DFT results

At the rev-vdW-DF2 level, the reaction N2H4* → 2 NH2* on Ru(10-15) precovered with 2.2 tmm per nm² (1.35 nm² cell, tmm: trimethylenemethane) (remark: the layer has a lower arrangement that the search missed; counts from the reactant's rearranged layer; the search may have missed a lower arrangement of the layer) shows a N···N distance in the TS, breaking bond of 1.82 Å, a magnitude of the TS imaginary frequency with the slab atoms held fixed of 509 1/cm, a net adsorbate charge at the transition state from Bader analysis of -0.08 e and a zero-point energy contribution to the forward activation barrier of -0.10 eV. According to rev-vdW-DF2, the reaction N2H4* → 2 NH2* on Mo(110) precovered with 7.1 CO per nm² (1.12 nm² cell) has a N···N distance in the TS, breaking bond of 1.91 Å, a magnitude of the TS imaginary frequency with the slab atoms held fixed of 489 1/cm, a net adsorbate charge at the transition state from Bader analysis of -0.14 e and a zero-point energy contribution to the forward activation barrier of -0.14 eV. According to rev-vdW-DF2, the formation of 2 NH2* from N2H4* on Ir(111) at a precoverage of 2.9 PF3 nm⁻² (surface cell area 1.03 nm²) (remark: the barrier may be too low, as DFT didn't follow the whole path) has a N···N distance in the TS, breaking bond of 1.95 Å, a magnitude of the TS imaginary frequency with the slab atoms held fixed of 241 1/cm, a net adsorbate charge at the transition state from Bader analysis of 0.04 e and a zero-point energy contribution to the forward activation barrier of -0.10 eV.